DFT results

Within DFT-r2SCAN, Ge2Pd2Pt (Cmc21) is found to have a density of states N(E) averaged over approximately EF ± 0.2 eV of 0.325 states/eV per atom.